Computed values

We ran DD-r2SCAN on Bi on Si's site in Si2N2O [Cmc21] (net spin 1 μB at charge 0 and 0 μB at charge -1) (remark: such values missed their lab check) and found that its energy released on relaxing charge state 0 from the equilibrium geometry of charge state -1 to its own is 1.14 eV, its mean number of phonons emitted (Huang–Rhys factor) on relaxing in charge state 0 from the charge -1 geometry is 54, its effective phonon energy ħΩ in charge state 0, along the 0/-1 configuration coordinate is 17 meV, its energy released on relaxing charge state -1 from the equilibrium geometry of charge state 0 to its own is 1.21 eV, its mean number of phonons emitted (Huang–Rhys factor) on relaxing in charge state -1 from the charge 0 geometry is 43 and its effective phonon energy ħΩ in charge state -1, along the 0/-1 configuration coordinate is 23 meV. We ran DD-r2SCAN on Sb on Y's site in cubic Y2O3 [Ia-3] (on the Y site with 6 O neighbours at a mean 2.28 Å, net spin 0 μB at charge -2 and 1 μB at charge -3) (remark: a lower electronic state was found; it has rearranged away from the named sites; one charge is never the lowest (negative U); such values missed their lab check) and found that its energy released on relaxing charge state -2 from the equilibrium geometry of charge state -3 to its own is 2.04 eV. We ran HSE06 on C on Si's site next to Ti on Si's site in β-Si3N4 [P63/m] (net spin 0 μB at charge 0 and 1 μB at charge -1, in a metastable form at charge 0) (remark: such values missed their lab check) and found that its energy released on relaxing charge state 0 from the equilibrium geometry of charge state -1 to its own is 0.70 eV, its mean number of phonons emitted (Huang–Rhys factor) on relaxing in charge state 0 from the charge -1 geometry is 8.8, its effective phonon energy ħΩ in charge state 0, along the 0/-1 configuration coordinate is 68 meV, its energy released on relaxing charge state -1 from the equilibrium geometry of charge state 0 to its own is 0.71 eV, its mean number of phonons emitted (Huang–Rhys factor) on relaxing in charge state -1 from the charge 0 geometry is 9.1 and its effective phonon energy ħΩ in charge state -1, along the 0/-1 configuration coordinate is 67 meV. We ran DD-r2SCAN on the C_O–Cu_i complex in α-quartz silicon dioxide (total magnetic moment 1 μB for q = -2 and 0 μB for q = -3, metastable configuration at q = -2) (remark: one charge is never the lowest (negative U); an unsure charge correction; such values missed their lab check) and found that its energy released on relaxing charge state -2 from the equilibrium geometry of charge state -3 to its own is 1.26 eV, its mean number of phonons emitted (Huang–Rhys factor) on relaxing in charge state -2 from the charge -3 geometry is 23, its effective phonon energy ħΩ in charge state -2, along the -2/-3 configuration coordinate is 46 meV, its energy released on relaxing charge state -3 from the equilibrium geometry of charge state -2 to its own is 1.28 eV, its mean number of phonons emitted (Huang–Rhys factor) on relaxing in charge state -3 from the charge -2 geometry is 22 and its effective phonon energy ħΩ in charge state -3, along the -2/-3 configuration coordinate is 49 meV. We ran HISS on W_i in corundum (aluminum oxide) (total magnetization (μB): 1 for q = -1, 0 for q = -2) (remark: one charge is never the lowest (negative U); such values missed their lab check) and found that its energy released on relaxing charge state -1 from the equilibrium geometry of charge state -2 to its own is 1.13 eV, its mean number of phonons emitted (Huang–Rhys factor) on relaxing in charge state -1 from the charge -2 geometry is 15, its effective phonon energy ħΩ in charge state -1, along the -1/-2 configuration coordinate is 63 meV, its energy released on relaxing charge state -2 from the equilibrium geometry of charge state -1 to its own is 1.11 eV, its mean number of phonons emitted (Huang–Rhys factor) on relaxing in charge state -2 from the charge -1 geometry is 15 and its effective phonon energy ħΩ in charge state -2, along the -1/-2 configuration coordinate is 61 meV. When interstitial Fe in wurtzite GaN [P63mc] (net spin 5 μB at charge +3 and 4 μB at charge +2) is calculated with DD-r2SCAN (remark: such values missed their lab check), the energy released on relaxing charge state +3 from the equilibrium geometry of charge state +2 to its own is 0.56 eV, the mean number of phonons emitted (Huang–Rhys factor) on relaxing in charge state +3 from the charge +2 geometry is 14, the effective phonon energy ħΩ in charge state +3, along the +3/+2 configuration coordinate is 33 meV, the energy released on relaxing charge state +2 from the equilibrium geometry of charge state +3 to its own is 0.54 eV, the mean number of phonons emitted (Huang–Rhys factor) on relaxing in charge state +2 from the charge +3 geometry is 13 and the effective phonon energy ħΩ in charge state +2, along the +3/+2 configuration coordinate is 33 meV. We ran HSE06 on Bi on Sn's site in rutile SnO2 [P42/mnm] (net spin 0 μB at charge +1 and 1 μB at charge 0) (remark: from an extrapolated curve; such values missed their lab check) and found that its energy released on relaxing charge state 0 from the equilibrium geometry of charge state +1 to its own is 0.84 eV and its mean number of phonons emitted (Huang–Rhys factor) on relaxing in charge state 0 from the charge +1 geometry is 14. We ran r²SCAN on Sn_Zr in m-zirconium dioxide (total magnetization (μB): 0 for q = 0, 1 for q = -1) (remark: one charge is never the lowest (negative U); from an extrapolated curve; such values missed their lab check) and found that its energy released on relaxing charge state -1 from the equilibrium geometry of charge state 0 to its own is 0.75 eV and its mean number of phonons emitted (Huang–Rhys factor) on relaxing in charge state -1 from the charge 0 geometry is 16. We ran HSE06 on Mg_C in diamond (carbon) (total magnetization (μB): 3 for q = +1, 2 for q = 0) (remark: such values missed their lab check) and found that its energy released on relaxing charge state +1 from the equilibrium geometry of charge state 0 to its own is 0.15 eV, its mean number of phonons emitted (Huang–Rhys factor) on relaxing in charge state +1 from the charge 0 geometry is 1.7, its effective phonon energy ħΩ in charge state +1, along the +1/0 configuration coordinate is 87 meV, its energy released on relaxing charge state 0 from the equilibrium geometry of charge state +1 to its own is 0.15 eV, its mean number of phonons emitted (Huang–Rhys factor) on relaxing in charge state 0 from the charge +1 geometry is 1.6 and its effective phonon energy ħΩ in charge state 0, along the +1/0 configuration coordinate is 91 meV. When the Si_Hf–W_Hf complex in m-hafnia (total magnetic moment 1 μB for q = +1 and 2 μB for q = 0, metastable configuration at q = +1) is calculated with r²SCAN (remark: such values missed their lab check), the energy released on relaxing charge state +1 from the equilibrium geometry of charge state 0 to its own is 0.83 eV, the mean number of phonons emitted (Huang–Rhys factor) on relaxing in charge state +1 from the charge 0 geometry is 16, the effective phonon energy ħΩ in charge state +1, along the +1/0 configuration coordinate is 41 meV, the energy released on relaxing charge state 0 from the equilibrium geometry of charge state +1 to its own is 0.85 eV, the mean number of phonons emitted (Huang–Rhys factor) on relaxing in charge state 0 from the charge +1 geometry is 18 and the effective phonon energy ħΩ in charge state 0, along the +1/0 configuration coordinate is 40 meV. When Sb on La's site in hexagonal La2O3 [P-3m1] (net spin 1 μB at charge -1 and 0 μB at charge -2, in a metastable form at charge -1) is calculated with r²SCAN (remark: one charge is never the lowest (negative U); such values missed their lab check), the energy released on relaxing charge state -1 from the equilibrium geometry of charge state -2 to its own is 1.05 eV and the energy released on relaxing charge state -2 from the equilibrium geometry of charge state -1 to its own is 1.32 eV. When the N_O–V_Zn complex in IGZO [P2/m, monoclinic] (cation-ordered model, O sublattice site surrounded by 2 Ga + 2 Zn at 2.03 Å on average, spin moment 0 μB at charge -1 and 1 μB at charge -2, higher-energy local minimum at charge -1) is calculated with HSE06 (remark: one charge is never the lowest (negative U); a lower electronic state was found; such values missed their lab check), the energy released on relaxing charge state -1 from the equilibrium geometry of charge state -2 to its own is 0.69 eV, the mean number of phonons emitted (Huang–Rhys factor) on relaxing in charge state -1 from the charge -2 geometry is 18, the effective phonon energy ħΩ in charge state -1, along the -1/-2 configuration coordinate is 29 meV, the energy released on relaxing charge state -2 from the equilibrium geometry of charge state -1 to its own is 0.82 eV, the mean number of phonons emitted (Huang–Rhys factor) on relaxing in charge state -2 from the charge -1 geometry is 21 and the effective phonon energy ħΩ in charge state -2, along the -1/-2 configuration coordinate is 32 meV.